Relaxed structures from a DFT study of an ordered alloy with Se on 1 of 16 Si sites in Si (Fd-3m); neutral Si15Se cell of symmetry R3m, in shear on (111) along [11-2]

They can include metastable forms, forms that only their symmetry keeps from distorting, and reference structures, such as a clean host or a free molecule. Many lattices were held, and may come from another functional.

The crystal with its guest (Si15Se), relaxed in PBEsol with its shear strain held at 15.31% and its other strains free:
{"group": "Cm", "cell": {"a": 12.927, "b": 7.765, "c": 8.285, "beta": 129.34}, "sites": [["Se", "2a", 0.4868, 0.5, 0.9858], ["Si", "2a", 0.0101, 0, 0.509], ["Si", "2a", 0.371, 0.5, 0.5929], ["Si", "2a", 0.3729, 0.5, 0.1487], ["Si", "2a", 0.3787, 0, 0.6257], ["Si", "2a", 0.3789, 0, 0.1334], ["Si", "2a", 0.4888, 0, 0.9889], ["Si", "2a", 0.4981, 0, 0.4981], ["Si", "4b", 0.1306, 0.2634, 0.1313], ["Si", "4b", 0.1336, 0.2552, 0.6344], ["Si", "4b", 0.2463, 0.2478, 0.4943], ["Si", "4b", 0.2469, 0.2481, 0.9988]]}

The crystal with its guest (Si15Se), relaxed in PBEsol with its shear strain held at 18.81% and its other strains free:
{"group": "Cm", "cell": {"a": 12.854, "b": 7.767, "c": 8.413, "beta": 130.41}, "sites": [["Se", "2a", 0.0169, 0, 0.0178], ["Si", "2a", 0.0025, 0.5, 0.5024], ["Si", "2a", 0.013, 0.5, 0.0129], ["Si", "2a", 0.1196, 0.5, 0.865], ["Si", "2a", 0.1198, 0.5, 0.3732], ["Si", "2a", 0.1257, 0, 0.8495], ["Si", "2a", 0.1277, 0, 0.4064], ["Si", "2a", 0.4891, 0.5, 0.4903], ["Si", "4b", 0.2542, 0.2522, 0.0018], ["Si", "4b", 0.2548, 0.2525, 0.507], ["Si", "4b", 0.3644, 0.2444, 0.3636], ["Si", "4b", 0.3695, 0.2382, 0.8688]]}

The crystal with its guest (Si15Se), relaxed in PBEsol with its shear strain held at 22.31% and its other strains free:
{"group": "Cm", "cell": {"a": 12.784, "b": 7.773, "c": 8.537, "beta": 131.53}, "sites": [["Se", "2a", 0.4787, 0.5, 0.978], ["Si", "2a", 0.012, 0, 0.5113], ["Si", "2a", 0.3739, 0.5, 0.5951], ["Si", "2a", 0.3756, 0.5, 0.1529], ["Si", "2a", 0.3817, 0, 0.6277], ["Si", "2a", 0.382, 0, 0.1367], ["Si", "2a", 0.4848, 0, 0.9848], ["Si", "2a", 0.4973, 0, 0.4975], ["Si", "4b", 0.13, 0.2602, 0.1304], ["Si", "4b", 0.1381, 0.2559, 0.6387], ["Si", "4b", 0.2441, 0.2472, 0.4914], ["Si", "4b", 0.2448, 0.2475, 0.9976]]}

The crystal with its guest (Si15Se), relaxed in PBEsol with its shear strain held at 25.81% and its other strains free:
{"group": "Cm", "cell": {"a": 12.709, "b": 7.785, "c": 8.655, "beta": 132.63}, "sites": [["Se", "2a", 0.475, 0.5, 0.9744], ["Si", "2a", 0.0129, 0, 0.5127], ["Si", "2a", 0.3757, 0.5, 0.5975], ["Si", "2a", 0.3765, 0.5, 0.1545], ["Si", "2a", 0.3829, 0, 0.6286], ["Si", "2a", 0.3836, 0, 0.1384], ["Si", "2a", 0.4823, 0, 0.9822], ["Si", "2a", 0.4971, 0, 0.4973], ["Si", "4b", 0.1299, 0.2592, 0.1299], ["Si", "4b", 0.1406, 0.2561, 0.641], ["Si", "4b", 0.2429, 0.2471, 0.4897], ["Si", "4b", 0.2436, 0.2472, 0.9965]]}

The crystal with its guest (Si15Se), relaxed in PBEsol with its shear strain held at 29.31% and its other strains free:
{"group": "Cm", "cell": {"a": 12.637, "b": 7.803, "c": 8.77, "beta": 133.77}, "sites": [["Se", "2a", 0.4734, 0.5, 0.9736], ["Si", "2a", 0.012, 0, 0.5113], ["Si", "2a", 0.3771, 0.5, 0.1537], ["Si", "2a", 0.3774, 0.5, 0.6003], ["Si", "2a", 0.3846, 0, 0.6301], ["Si", "2a", 0.3848, 0, 0.1397], ["Si", "2a", 0.48, 0, 0.98], ["Si", "2a", 0.4967, 0, 0.4966], ["Si", "4b", 0.1308, 0.2589, 0.131], ["Si", "4b", 0.1424, 0.2555, 0.6426], ["Si", "4b", 0.2418, 0.2469, 0.9947], ["Si", "4b", 0.2419, 0.2471, 0.489]]}

The crystal with its guest (Si15Se), relaxed in PBEsol with its shear strain held at 36.31% and its other strains free:
{"group": "Cm", "cell": {"a": 12.459, "b": 7.684, "c": 8.669, "beta": 133.86}, "sites": [["Se", "2a", 0.0443, 0, 0.0041], ["Si", "2a", 0.0042, 0.5, 0.004], ["Si", "2a", 0.2232, 0.5, 0.6597], ["Si", "2a", 0.2501, 0, 0.6626], ["Si", "2a", 0.2517, 0.5, 0.1454], ["Si", "2a", 0.2708, 0, 0.0736], ["Si", "2a", 0.4649, 0, 0.4432], ["Si", "2a", 0.4956, 0.5, 0.4987], ["Si", "4b", 0.0173, 0.2413, 0.1604], ["Si", "4b", 0.2494, 0.2892, 0.9509], ["Si", "4b", 0.2498, 0.2559, 0.5212], ["Si", "4b", 0.4811, 0.2404, 0.6218]]}

The crystal with its guest (Si15Se), relaxed in PBEsol with its shear strain held at 34.56% and its other strains free:
{"group": "Cm", "cell": {"a": 12.538, "b": 7.816, "c": 8.796, "beta": 134.48}, "sites": [["Se", "2a", 0.0009, 0, 0.0282], ["Si", "2a", 0.0005, 0.5, 0.023], ["Si", "2a", 0.2263, 0.5, 0.8471], ["Si", "2a", 0.2457, 0, 0.8567], ["Si", "2a", 0.2544, 0.5, 0.3669], ["Si", "2a", 0.2725, 0, 0.3949], ["Si", "2a", 0.4991, 0, 0.4929], ["Si", "2a", 0.4997, 0.5, 0.5039], ["Si", "4b", 0.0006, 0.259, 0.8662], ["Si", "4b", 0.2479, 0.2463, 0.0076], ["Si", "4b", 0.2524, 0.2538, 0.5139], ["Si", "4b", 0.4996, 0.253, 0.3554]]}

The crystal with its guest (Si15Se), relaxed in PBEsol with its shear strain held at 32.81% and its other strains free:
{"group": "Cm", "cell": {"a": 12.582, "b": 7.813, "c": 8.888, "beta": 134.94}, "sites": [["Se", "2a", 0.0271, 0, 0.0262], ["Si", "2a", 0.0038, 0.5, 0.5039], ["Si", "2a", 0.0213, 0.5, 0.0211], ["Si", "2a", 0.1125, 0.5, 0.3668], ["Si", "2a", 0.1131, 0.5, 0.8587], ["Si", "2a", 0.1212, 0, 0.3955], ["Si", "2a", 0.1232, 0, 0.8494], ["Si", "2a", 0.4922, 0.5, 0.4931], ["Si", "4b", 0.259, 0.2534, 0.5114], ["Si", "4b", 0.2604, 0.254, 0.008], ["Si", "4b", 0.3567, 0.2464, 0.3571], ["Si", "4b", 0.3667, 0.2412, 0.8662]]}

The crystal with its guest (Si15Se), relaxed in RPBE with the lattice free:
{"group": "R3m", "cell": {"a": 7.765, "c": 19.311}, "sites": [["Se", "3a", 0, 0, 0.9939], ["Si", "3a", 0, 0, 0.3786], ["Si", "3a", 0, 0, 0.5028], ["Si", "3a", 0, 0, 0.8199], ["Si", "9b", 0.0054, 0.5027, 0.3811], ["Si", "9b", 0.1668, 0.3337, 0.3374], ["Si", "9b", 0.1679, 0.3358, 0.2133], ["Si", "9b", 0.1718, 0.3437, 0.8364]]}

The crystal with its guest (Si15Se), relaxed in RPBE with its shear strain held at 1.4% and its other strains free:
{"group": "Cm", "cell": {"a": 13.429, "b": 7.776, "c": 7.893, "beta": 125.35}, "sites": [["Se", "2a", 0.4925, 0.5, 0.9818], ["Si", "2a", 0.0028, 0.5, 0.5084], ["Si", "2a", 0.0036, 0.5, 0.0117], ["Si", "2a", 0.0091, 0, 0.5094], ["Si", "2a", 0.3203, 0.5, 0.4599], ["Si", "2a", 0.3785, 0, 0.1357], ["Si", "2a", 0.3788, 0.5, 0.1443], ["Si", "2a", 0.3813, 0, 0.6394], ["Si", "4b", 0.1301, 0.2522, 0.6402], ["Si", "4b", 0.1321, 0.2543, 0.1431], ["Si", "4b", 0.2506, 0.2427, 0.5088], ["Si", "4b", 0.2537, 0.2503, 0.0126]]}

The crystal with its guest (Si15Se), relaxed in RPBE with its shear strain held at 3.5% and its other strains free:
{"group": "Cm", "cell": {"a": 13.394, "b": 7.794, "c": 7.966, "beta": 126.07}, "sites": [["Se", "2a", 0.4912, 0.5, 0.9819], ["Si", "2a", 0.0023, 0.5, 0.0107], ["Si", "2a", 0.0026, 0.5, 0.5082], ["Si", "2a", 0.0093, 0, 0.5084], ["Si", "2a", 0.3204, 0.5, 0.4614], ["Si", "2a", 0.3782, 0, 0.1357], ["Si", "2a", 0.3802, 0.5, 0.1433], ["Si", "2a", 0.3815, 0, 0.6389], ["Si", "4b", 0.1306, 0.2524, 0.6405], ["Si", "4b", 0.1325, 0.2562, 0.1436], ["Si", "4b", 0.2506, 0.2431, 0.5091], ["Si", "4b", 0.2534, 0.2508, 0.0126]]}

The crystal with its guest (Si15Se), relaxed in RPBE with its shear strain held at 7% and its other strains free:
{"group": "Cm", "cell": {"a": 13.331, "b": 7.82, "c": 8.091, "beta": 127.22}, "sites": [["Se", "2a", 0.0116, 0, 0.0181], ["Si", "2a", 0.118, 0.5, 0.3619], ["Si", "2a", 0.1186, 0, 0.8561], ["Si", "2a", 0.122, 0.5, 0.8642], ["Si", "2a", 0.1784, 0, 0.5359], ["Si", "2a", 0.4892, 0.5, 0.4919], ["Si", "2a", 0.4976, 0, 0.4923], ["Si", "2a", 0.4998, 0, 0.9912], ["Si", "4b", 0.2475, 0.249, 0.9874], ["Si", "4b", 0.2494, 0.2562, 0.4915], ["Si", "4b", 0.3678, 0.2422, 0.8566], ["Si", "4b", 0.3679, 0.2468, 0.3587]]}

The crystal with its guest (Si15Se), relaxed in RPBE with its shear strain held at 10.5% and its other strains free:
{"group": "Cm", "cell": {"a": 13.249, "b": 7.85, "c": 8.214, "beta": 128.3}, "sites": [["Se", "2a", 0.0145, 0, 0.0106], ["Si", "2a", 0.0019, 0.5, 0.0103], ["Si", "2a", 0.1174, 0.5, 0.872], ["Si", "2a", 0.1184, 0, 0.382], ["Si", "2a", 0.122, 0.5, 0.3799], ["Si", "2a", 0.1752, 0, 0.8219], ["Si", "2a", 0.4872, 0.5, 0.4826], ["Si", "2a", 0.4977, 0, 0.5022], ["Si", "4b", 0.2485, 0.2491, 0.5091], ["Si", "4b", 0.2496, 0.2558, 0.0061], ["Si", "4b", 0.3661, 0.246, 0.3744], ["Si", "4b", 0.3687, 0.2417, 0.8797]]}

The crystal with its guest (Si15Se), relaxed in RPBE with its shear strain held at 14% and its other strains free:
{"group": "Cm", "cell": {"a": 13.113, "b": 7.866, "c": 8.341, "beta": 128.88}, "sites": [["Se", "2a", 0.0098, 0, 0.0108], ["Si", "2a", 0.0016, 0.5, 0.5015], ["Si", "2a", 0.0089, 0.5, 0.0088], ["Si", "2a", 0.1218, 0.5, 0.8678], ["Si", "2a", 0.122, 0.5, 0.3745], ["Si", "2a", 0.1282, 0, 0.8533], ["Si", "2a", 0.1305, 0, 0.4076], ["Si", "2a", 0.493, 0.5, 0.494], ["Si", "4b", 0.2523, 0.2514, 0.001], ["Si", "4b", 0.2531, 0.2519, 0.5046], ["Si", "4b", 0.3681, 0.2349, 0.8673], ["Si", "4b", 0.3687, 0.2462, 0.3679]]}

The crystal with its guest (Si15Se), relaxed in RPBE with its shear strain held at 8.75% and its other strains free:
{"group": "Cm", "cell": {"a": 13.293, "b": 7.835, "c": 8.153, "beta": 127.78}, "sites": [["Se", "2a", 0.487, 0.5, 0.9818], ["Si", "2a", 0.0024, 0.5, 0.5073], ["Si", "2a", 0.0118, 0, 0.5082], ["Si", "2a", 0.3232, 0.5, 0.4678], ["Si", "2a", 0.378, 0, 0.1358], ["Si", "2a", 0.3815, 0.5, 0.1445], ["Si", "2a", 0.3822, 0, 0.6376], ["Si", "2a", 0.4992, 0, 0.0076], ["Si", "4b", 0.1318, 0.2581, 0.1429], ["Si", "4b", 0.133, 0.2536, 0.6417], ["Si", "4b", 0.2506, 0.244, 0.5078], ["Si", "4b", 0.252, 0.251, 0.0123]]}

The crystal with its guest (Si15Se), relaxed in RPBE with its shear strain held at 13.13% and its other strains free:
{"group": "Cm", "cell": {"a": 13.134, "b": 7.864, "c": 8.308, "beta": 128.63}, "sites": [["Se", "2a", 0.4907, 0.5, 0.9898], ["Si", "2a", 0.007, 0, 0.5061], ["Si", "2a", 0.3693, 0.5, 0.5922], ["Si", "2a", 0.3712, 0.5, 0.1462], ["Si", "2a", 0.3778, 0, 0.6253], ["Si", "2a", 0.378, 0, 0.1318], ["Si", "2a", 0.4915, 0, 0.9916], ["Si", "2a", 0.4987, 0, 0.4986], ["Si", "4b", 0.131, 0.2537, 0.6318], ["Si", "4b", 0.1319, 0.2653, 0.1327], ["Si", "4b", 0.2472, 0.2482, 0.4956], ["Si", "4b", 0.2479, 0.2486, 0.9991]]}

The crystal with its guest (Si15Se), relaxed in RPBE with its shear strain held at 12.25% and its other strains free:
{"group": "Cm", "cell": {"a": 13.197, "b": 7.862, "c": 8.278, "beta": 128.76}, "sites": [["Se", "2a", 0.016, 0, 0.0132], ["Si", "2a", 0.003, 0.5, 0.0109], ["Si", "2a", 0.1168, 0.5, 0.8705], ["Si", "2a", 0.1192, 0, 0.3837], ["Si", "2a", 0.1219, 0.5, 0.3795], ["Si", "2a", 0.17, 0, 0.825], ["Si", "2a", 0.4866, 0.5, 0.4811], ["Si", "2a", 0.4979, 0, 0.5019], ["Si", "4b", 0.2494, 0.2495, 0.5096], ["Si", "4b", 0.2503, 0.2562, 0.0055], ["Si", "4b", 0.3654, 0.2457, 0.3727], ["Si", "4b", 0.3692, 0.2416, 0.8793]]}

The crystal with its guest (Si15Se), relaxed in RPBE with its shear strain held at 12.69% and its other strains free:
{"group": "Cm", "cell": {"a": 13.148, "b": 7.862, "c": 8.292, "beta": 128.51}, "sites": [["Se", "2a", 0.4909, 0.5, 0.9898], ["Si", "2a", 0.007, 0, 0.5059], ["Si", "2a", 0.3691, 0.5, 0.5917], ["Si", "2a", 0.3711, 0.5, 0.1461], ["Si", "2a", 0.3777, 0, 0.6253], ["Si", "2a", 0.3779, 0, 0.1317], ["Si", "2a", 0.4918, 0, 0.9919], ["Si", "2a", 0.4987, 0, 0.4988], ["Si", "4b", 0.1309, 0.2537, 0.6316], ["Si", "4b", 0.1319, 0.2653, 0.1327], ["Si", "4b", 0.2473, 0.2482, 0.4958], ["Si", "4b", 0.2479, 0.2485, 0.9992]]}

The crystal with its guest (Si15Se), relaxed in RPBE with its shear strain held at 16.19% and its other strains free:
{"group": "Cm", "cell": {"a": 13.064, "b": 7.869, "c": 8.423, "beta": 129.53}, "sites": [["Se", "2a", 0.4883, 0.5, 0.9876], ["Si", "2a", 0.0074, 0, 0.506], ["Si", "2a", 0.37, 0.5, 0.5918], ["Si", "2a", 0.3724, 0.5, 0.1474], ["Si", "2a", 0.379, 0, 0.6264], ["Si", "2a", 0.3791, 0, 0.1332], ["Si", "2a", 0.4903, 0, 0.9905], ["Si", "2a", 0.4981, 0, 0.4982], ["Si", "4b", 0.132, 0.264, 0.1329], ["Si", "4b", 0.1323, 0.2541, 0.6331], ["Si", "4b", 0.2464, 0.2479, 0.4949], ["Si", "4b", 0.247, 0.2482, 0.9986]]}

The crystal with its guest (Si15Se), relaxed in RPBE with its shear strain held at 19.69% and its other strains free:
{"group": "Cm", "cell": {"a": 12.991, "b": 7.875, "c": 8.554, "beta": 130.61}, "sites": [["Se", "2a", 0.0149, 0, 0.0153], ["Si", "2a", 0.0024, 0.5, 0.5023], ["Si", "2a", 0.0112, 0.5, 0.0109], ["Si", "2a", 0.1196, 0.5, 0.3724], ["Si", "2a", 0.1196, 0.5, 0.8653], ["Si", "2a", 0.1264, 0, 0.8513], ["Si", "2a", 0.1288, 0, 0.4075], ["Si", "2a", 0.4922, 0.5, 0.4938], ["Si", "4b", 0.254, 0.2522, 0.0023], ["Si", "4b", 0.2544, 0.2525, 0.506], ["Si", "4b", 0.3661, 0.2457, 0.3654], ["Si", "4b", 0.3679, 0.2376, 0.8669]]}

The crystal with its guest (Si15Se), relaxed in RPBE with its shear strain held at 23.19% and its other strains free:
{"group": "Cm", "cell": {"a": 12.925, "b": 7.883, "c": 8.68, "beta": 131.74}, "sites": [["Se", "2a", 0.4815, 0.5, 0.9814], ["Si", "2a", 0.0079, 0, 0.5069], ["Si", "2a", 0.3728, 0.5, 0.5946], ["Si", "2a", 0.3746, 0.5, 0.1503], ["Si", "2a", 0.3819, 0, 0.6286], ["Si", "2a", 0.3819, 0, 0.1361], ["Si", "2a", 0.4871, 0, 0.9873], ["Si", "2a", 0.4972, 0, 0.4973], ["Si", "4b", 0.1322, 0.2608, 0.1328], ["Si", "4b", 0.1356, 0.2543, 0.6361], ["Si", "4b", 0.2446, 0.2471, 0.4929], ["Si", "4b", 0.2451, 0.2474, 0.9968]]}

The crystal with its guest (Si15Se), relaxed in RPBE with its shear strain held at 26.69% and its other strains free:
{"group": "Cm", "cell": {"a": 12.861, "b": 7.895, "c": 8.804, "beta": 132.88}, "sites": [["Se", "2a", 0.4786, 0.5, 0.9784], ["Si", "2a", 0.0077, 0, 0.5074], ["Si", "2a", 0.3747, 0.5, 0.598], ["Si", "2a", 0.3753, 0.5, 0.1515], ["Si", "2a", 0.3832, 0, 0.6296], ["Si", "2a", 0.3834, 0, 0.1374], ["Si", "2a", 0.4854, 0, 0.9854], ["Si", "2a", 0.4967, 0, 0.4967], ["Si", "4b", 0.1328, 0.2599, 0.133], ["Si", "4b", 0.1372, 0.2542, 0.6375], ["Si", "4b", 0.2436, 0.2469, 0.4919], ["Si", "4b", 0.2439, 0.247, 0.9954]]}

The crystal with its guest (Si15Se), relaxed in RPBE with its shear strain held at 30.19% and its other strains free:
{"group": "Cm", "cell": {"a": 12.8, "b": 7.911, "c": 8.924, "beta": 134.04}, "sites": [["Se", "2a", 0.4769, 0.5, 0.9767], ["Si", "2a", 0.0066, 0, 0.5065], ["Si", "2a", 0.3755, 0.5, 0.1516], ["Si", "2a", 0.3762, 0.5, 0.601], ["Si", "2a", 0.3846, 0, 0.6311], ["Si", "2a", 0.3849, 0, 0.1385], ["Si", "2a", 0.4841, 0, 0.9839], ["Si", "2a", 0.4959, 0, 0.4958], ["Si", "4b", 0.1341, 0.2593, 0.1341], ["Si", "4b", 0.1387, 0.2537, 0.6387], ["Si", "4b", 0.2424, 0.2466, 0.9936], ["Si", "4b", 0.2425, 0.2468, 0.491]]}

The crystal with its guest (Si15Se), relaxed in RPBE with its shear strain held at 37.19% and its other strains free:
{"group": "Cm", "cell": {"a": 12.641, "b": 7.933, "c": 8.752, "beta": 133.58}, "sites": [["Se", "2a", 0.4982, 0.5, 0.9744], ["Si", "2a", 0.0002, 0, 0.4928], ["Si", "2a", 0.0009, 0.5, 0.5006], ["Si", "2a", 0.2287, 0.5, 0.6046], ["Si", "2a", 0.2477, 0, 0.6362], ["Si", "2a", 0.2526, 0.5, 0.1423], ["Si", "2a", 0.272, 0, 0.1511], ["Si", "2a", 0.4995, 0, 0.9816], ["Si", "4b", 0.0008, 0.2482, 0.6407], ["Si", "4b", 0.2497, 0.2456, 0.4879], ["Si", "4b", 0.2501, 0.2536, 0.9907], ["Si", "4b", 0.4994, 0.2409, 0.1388]]}

The crystal with its guest (Si15Se), relaxed in RPBE with its shear strain held at 40.69% and its other strains free:
{"group": "Cm", "cell": {"a": 12.569, "b": 7.835, "c": 8.529, "beta": 132.48}, "sites": [["Se", "2a", 0.4549, 0.5, 0.9167], ["Si", "2a", 0.0049, 0, 0.5042], ["Si", "2a", 0.0318, 0.5, 0.5139], ["Si", "2a", 0.2303, 0.5, 0.5406], ["Si", "2a", 0.248, 0, 0.6399], ["Si", "2a", 0.2508, 0.5, 0.1633], ["Si", "2a", 0.2818, 0, 0.2154], ["Si", "2a", 0.494, 0, 0.988], ["Si", "4b", 0.019, 0.2565, 0.6612], ["Si", "4b", 0.2491, 0.2154, 0.4511], ["Si", "4b", 0.2505, 0.2448, 0.02], ["Si", "4b", 0.4832, 0.2551, 0.1266]]}

The crystal with its guest (Si15Se), relaxed in RPBE with its shear strain held at 33.69% and its other strains free:
{"group": "Cm", "cell": {"a": 12.736, "b": 7.925, "c": 8.976, "beta": 134.77}, "sites": [["Se", "2a", 0.4991, 0.5, 0.9755], ["Si", "2a", 0.0001, 0, 0.4949], ["Si", "2a", 0.0007, 0.5, 0.5041], ["Si", "2a", 0.2265, 0.5, 0.6019], ["Si", "2a", 0.247, 0, 0.6336], ["Si", "2a", 0.253, 0.5, 0.1401], ["Si", "2a", 0.2739, 0, 0.1512], ["Si", "2a", 0.4998, 0, 0.9832], ["Si", "4b", 0.0004, 0.2474, 0.6397], ["Si", "4b", 0.2491, 0.2459, 0.4894], ["Si", "4b", 0.2508, 0.2536, 0.9924], ["Si", "4b", 0.4996, 0.2411, 0.1362]]}

The crystal with its guest (Si15Se), relaxed in RPBE with its shear strain held at 38.94% and its other strains free:
{"group": "Cm", "cell": {"a": 12.587, "b": 7.932, "c": 8.641, "beta": 132.92}, "sites": [["Se", "2a", 0.0028, 0, 0.0259], ["Si", "2a", 0.0008, 0.5, 0.0198], ["Si", "2a", 0.2293, 0.5, 0.848], ["Si", "2a", 0.2478, 0, 0.8565], ["Si", "2a", 0.2517, 0.5, 0.3625], ["Si", "2a", 0.2694, 0, 0.3934], ["Si", "2a", 0.4986, 0, 0.5017], ["Si", "2a", 0.4999, 0.5, 0.5089], ["Si", "4b", 0.001, 0.2595, 0.8596], ["Si", "4b", 0.2501, 0.2547, 0.5136], ["Si", "4b", 0.2504, 0.2468, 0.0098], ["Si", "4b", 0.4984, 0.2513, 0.3587]]}

The crystal with its guest (Si15Se), relaxed in RPBE with its shear strain held at 37.19% and its other strains free:
{"group": "Cm", "cell": {"a": 12.667, "b": 7.848, "c": 8.765, "beta": 133.66}, "sites": [["Se", "2a", 0.0353, 0, 0.0682], ["Si", "2a", 0.0069, 0.5, 0.0213], ["Si", "2a", 0.2195, 0.5, 0.7976], ["Si", "2a", 0.2477, 0, 0.8426], ["Si", "2a", 0.2535, 0.5, 0.3721], ["Si", "2a", 0.2702, 0, 0.4366], ["Si", "2a", 0.473, 0, 0.4785], ["Si", "2a", 0.4941, 0.5, 0.4956], ["Si", "4b", 0.0146, 0.2518, 0.8764], ["Si", "4b", 0.2485, 0.2547, 0.983], ["Si", "4b", 0.2523, 0.2712, 0.5427], ["Si", "4b", 0.4844, 0.248, 0.3416]]}

The crystal with its guest (Si15Se), relaxed in RPBE with its shear strain held at 36.31% and its other strains free:
{"group": "Cm", "cell": {"a": 12.665, "b": 7.932, "c": 8.809, "beta": 133.88}, "sites": [["Se", "2a", 0.0021, 0, 0.0251], ["Si", "2a", 0.0007, 0.5, 0.0177], ["Si", "2a", 0.2274, 0.5, 0.8488], ["Si", "2a", 0.2477, 0, 0.8581], ["Si", "2a", 0.2523, 0.5, 0.3647], ["Si", "2a", 0.2709, 0, 0.3954], ["Si", "2a", 0.4985, 0, 0.4988], ["Si", "2a", 0.4997, 0.5, 0.5066], ["Si", "4b", 0.0009, 0.2591, 0.8615], ["Si", "4b", 0.25, 0.2463, 0.0088], ["Si", "4b", 0.2504, 0.2544, 0.512], ["Si", "4b", 0.4992, 0.2517, 0.3601]]}

The crystal with its guest (Si15Se), relaxed in RPBE with its shear strain held at 35.44% and its other strains free:
{"group": "Cm", "cell": {"a": 12.689, "b": 7.93, "c": 8.865, "beta": 134.18}, "sites": [["Se", "2a", 0.002, 0, 0.0255], ["Si", "2a", 0.0005, 0.5, 0.0174], ["Si", "2a", 0.2269, 0.5, 0.8482], ["Si", "2a", 0.2474, 0, 0.8588], ["Si", "2a", 0.2526, 0.5, 0.3652], ["Si", "2a", 0.2719, 0, 0.397], ["Si", "2a", 0.4985, 0, 0.4973], ["Si", "2a", 0.4998, 0.5, 0.5061], ["Si", "4b", 0.0008, 0.2589, 0.8626], ["Si", "4b", 0.2496, 0.2465, 0.0081], ["Si", "4b", 0.2506, 0.2545, 0.5117], ["Si", "4b", 0.4992, 0.2521, 0.3599]]}
